Simulation summary

r²SCAN with spin–orbit coupling predicts that Ca<sub>4</sub>SbAsI<sub>2</sub> (P2/m) has a spin splitting ΔE<sub>VB</sub> of 0.00 meV, a valence-band linear Rashba/Dresselhaus spin-splitting coefficient of 0.00 eV Å, a spin-splitting energy ΔE (CB) of 0.00 meV and a CB spin-splitting coefficient α of 0.00 eV Å.
r²SCAN gives La<sub>2</sub>Ni<sub>3</sub>AuSi<sub>4</sub> (P-4m2) a K<sub>0</sub> of 130 GPa.
r²SCAN+rVV10 gives CsPbHgBr<sub>5</sub> (C2/c) an average QTAIM atomic volume of Cs of 39.7 Å^3, an average QTAIM atomic volume of Pb of 25.7 Å^3, an average QTAIM atomic volume of Hg of 26.8 Å^3 and an average QTAIM atomic volume of Br of 42.0 Å^3.
r²SCAN+rVV10 gives CsCuHg<sub>2</sub>Cl<sub>8</sub> (P-1) a heat of formation of -1.01 eV/atom.
r²SCAN predicts that Tl2Y4Cu4S9 (C2/m) has a Tl 6s orbital occupancy per atom of 1.9, a DOS-weighted average of E − E<sub>VBM</sub> over occupied Tl 6s states of -4.65 eV, a Tl 6p orbital occupancy per atom of 0.9, an Y 4d orbital occupancy per atom of 1.9, a Cu 3d orbital occupancy per atom of 9.7 and a DOS-weighted average of E − E<sub>VBM</sub> over occupied Cu 3d states of -1.99 eV.
r²SCAN predicts that Y<sub>2</sub>AuSi<sub>2</sub> (P4/mbm) has a D(E<sub>F</sub>) with spin-orbit interaction of 0.46 per eV per atom.
r²SCAN+rVV10 gives BaSeS<sub>3</sub> (P2<sub>1</sub>/m) a calculated band gap of 1.30 eV.
HSE gives CuGa<sub>5</sub>Te<sub>8</sub> (P-42m) a calculated direct band gap of 1.00 eV, a calculated band gap in the presence of spin-orbit coupling of 0.76 eV and a calculated SOC-corrected minimum direct gap of 0.76 eV.
r²SCAN gives ordered Hg<sub>0.25</sub>Zn<sub>0.75</sub>CO<sub>3</sub> (R32) an average partial charge on mercury by Bader partitioning of 1.23 e, an average partial charge on zinc by Bader partitioning of 1.47 e, an average partial charge on carbon by Bader partitioning of 2.38 e and an average partial charge on oxygen by Bader partitioning of -1.27 e.
r²SCAN+rVV10 gives RbTlHfBr<sub>6</sub> (P-31c) an average QTAIM atomic volume of Rb of 29.3 Å^3, an average QTAIM atomic volume of Tl of 34.1 Å^3, an average QTAIM atomic volume of Hf of 12.5 Å^3 and an average QTAIM atomic volume of Br of 41.0 Å^3.
r²SCAN+rVV10 gives Rb<sub>2</sub>NaCdCl<sub>5</sub> (Cmc2<sub>1</sub>) a volume per atom of 28.1 Å³ per atom.
r²SCAN predicts that Zr<sub>2</sub>O (P-31m) has a L* value of 76, a CIELAB red-green coordinate a* of -1, a b* value of 2 and a C* value in CIELAB color space of 2.